| crystal | system | theory | remark | bare-substrate work function [eV] |
|---|---|---|---|---|
| (110) face of bare tungsten | ordered monolayer of the carboxylic acid C13H26O2 (R-COOH → RCOO* + ½ H2, R = dodecyl), 4.72 × 10¹⁴ molecules/cm², 1 per cell | optB88-vdW on rev-vdW-DF2 geometries | not checked against measurements; noisy by about 0.05 eV | 5.07 |
| (111) face of bare copper | ordered monolayer of the thiol C11H25NS (R-SH → RS* + ½ H2, R = 11-aminoundecyl), 4.55 × 10¹⁴ molecules/cm², 1 per cell | r2SCAN+rVV10 on rev-vdW-DF2 geometries | not checked against measurements | 4.94 |
| bare Mo(110) | ordered monolayer of the phosphonic acid C8H19O3P (R-PO(OH)2 → RPO3* + H2, R = octyl), 4.77 molecules per nm², 1 per cell | optB88-vdW on rev-vdW-DF2 geometries | not checked against measurements; noisy by about 0.05 eV | 4.85 |
| (111) face of bare silver | ordered monolayer of the thiol C6H5F9S (R-SH → RS* + ½ H2, R = 1H,1H,2H,2H-perfluorohexyl), 2.78 × 10¹⁴ molecules/cm², 1 per cell | BEEF-vdW on rev-vdW-DF2 geometries | not checked against measurements | 4.65 |